DFT results

| Crystal | Space group | Theory | Result |
|---|---|---|---|
| ordered Hg₀.₂₅Zn₀.₇₅Se | P4̄3m | r²SCAN | volume 24.3 Å³ per atom |
| K₄LiTa₃O₁₀ | P6₃mc | HSE | computed least direct gap 4.01 eV; computed band gap with spin-orbit coupling 4.00 eV |
| Zr₂CuSb₃ | P4̄m2 | a learned potential, Reuss's bound at 300 K, on a structure that the potential relaxed and DFT didn't | Reuss bulk modulus at 300 K by a learned potential 99.9 GPa |
| AgPO3 | P212121 | HSE | computed least direct gap 4.02 eV |
| AlPBr₄Cl₄ | F4̄3m | r²SCAN+D4 | formation energy -0.97 eV per atom |
| Ti₃ON | Imm2 | r²SCAN | density 5.15 g/cm³; cohesive energy 6.28 eV/atom; states at Fermi level 0.639 per eV per atom |
| KZnP | P-6m2 | r²SCAN | formation energy -0.58 eV per atom |
| L12 MnNi3 | Pm-3m | r²SCAN | spin polarisation of the current 56 %; lowest plasma frequency of any direction 5.90 eV; highest plasma frequency of any direction 5.90 eV; resistivity times mean free path 9.5 10⁻¹⁶ Ω m²; resistivity times mean free path, along the best axis 9.5 10⁻¹⁶ Ω m²; resistivity times mean free path, along the worst axis 9.5 10⁻¹⁶ Ω m² |
| ZnBeSe₂ | Cm | HSE | volume 20.0 Å³ per atom |
| LuThP₂ | P4/mmm | r²SCAN | energy above competing phases 44 meV/atom; states at Fermi level 0.32 per eV per atom |
| YScAu | Pnma | r²SCAN | formation energy -0.73 eV per atom |
| CsKZrF₆ | F4̄3m | r²SCAN | density 3.16 g/cm³; energy above competing phases 34 meV/atom; cohesive energy 5.05 eV/atom |